RPBE-D3//r2SCAN+rVV10 predicts that HBr adsorbed on GaN(10$\bar{1}$0) with one OH on each top Ga and one H on each top N (coverage 1.01 per nm², reacted: split into Br (unbound) and H (on O), 1 Br-H bond opened) (remark: not checked against measurements; other products may be lower) has a reactive adsorption energy from the gas (negative if exothermic) of -0.89 eV.

r2SCAN+rVV10 gives BF$_{3}$ adsorption on clean P4_2/mnm SnO$_{2}$(110) (coverage 0.78 per nm², reacted: split into BF2 (on O and Sn) and F (on Sn), 1 B-F bond opened) (remark: not checked against measurements; depends on the slab's thickness; other products may be lower) a reactive adsorption energy from the gas (negative if exothermic) of -2.27 eV.

rev-vdW-DF2//r2SCAN+rVV10 gives MoF$_{6}$ on the fluorinated (111) surface of bixbyite In$_{2}$O$_{3}$ carrying 3.4 bridging F atoms per nm² (coverage 0.56 per nm², reacted: split into MoOF5 (with O from the surface, on In) and F (on In), 1 Mo-F bond opened) (remark: not checked against measurements; other products may be lower) a reactive adsorption energy from the gas (negative if exothermic) of -1.95 eV.

rev-vdW-DF2//r2SCAN+rVV10 predicts that GeCl$_{4}$ adsorbed at the bare ($\bar{1}$11) face of monoclinic HfO$_{2}$ (coverage 0.76 per nm², reacted: split into GeCl3 (on Hf and O) and Cl (on Hf), 1 Ge-Cl bond opened) (remark: not checked against measurements; other products may be lower) has a reactive adsorption energy from the gas (negative if exothermic) of -2.07 eV.

rev-vdW-DF2//r2SCAN+rVV10 predicts that hexafluorobutadiene adsorbed on fluorinated bixbyite Y2O3(111), with 3.1 bridging F per nm² (coverage 0.52 per nm², reacted: split into C4F4 (on O and Y) and 2 × F (on Y), 2 C-F bonds opened) (remark: not checked against measurements; other products may be lower) has a reactive adsorption energy from the gas (negative if exothermic) of -3.18 eV.

HSE06-D3//r2SCAN+rVV10 predicts that C$_{2}$H$_{4}$ on the 2×1 Ge(100) surface, each dimer half OH- and half H-terminated, with the OH ends all on one side of the row (coverage 0.78 per nm², reacted: 2 of its C on 1 Ge, inserted into a surface bond, and in the surface 1 Ge-Ge bond opened) (remark: not checked against measurements; other products may be lower) has a reactive adsorption energy from the gas (negative if exothermic) of -1.07 eV.

RPBE-D3//r2SCAN+rVV10 predicts that Zr(NMe2)4 adsorbed on α-cristobalite SiO2(101) with 4.9 F per nm² (coverage 0.61 per nm², reacted: split into ZrC6H18N3F (with F from the surface, on O and Si) and C2H6N (on Si), 1 Zr-N bond opened) (remark: not checked against measurements; other products may be lower) has a reactive adsorption energy from the gas (negative if exothermic) of -0.78 eV.

ωB97M-V//r2SCAN+rVV10 predicts that SiH$_{2}$I$_{2}$ adsorbed on hydroxylated wurtzite ZnO(0001) with 5.6 bridging OH per nm² (coverage 0.92 per nm², reacted: split into SiH2 (on O) and 2 × I (on Zn), 2 I-Si bonds opened) (remark: not checked against measurements; the slab has an unscreened polarization field; other products may be lower) has a reactive adsorption energy from the gas (negative if exothermic) of -5.56 eV.

HSE06-D3//r2SCAN+rVV10 gives MeSH adsorbed on bare monoclinic ZrO2(-111) (coverage 0.75 per nm², reacted: split into CH3S (on Zr) and H (on O), 1 S-H bond opened) (remark: not checked against measurements; other products may be lower) a reactive adsorption energy from the gas (negative if exothermic) of -1.73 eV.

ωB97M-V//r2SCAN+rVV10 gives InMe3 adsorbed on bare Si(111), with adatoms and rest atoms (2×2) (coverage 0.65 per nm², reacted: split into InCH3 (on Si) and 2 × CH3 (on Si), 2 In-C bonds opened) (remark: the same calculation in r2SCAN+rVV10 missed its lab check; other products may be lower) a reactive adsorption energy from the gas (negative if exothermic) of -4.63 eV.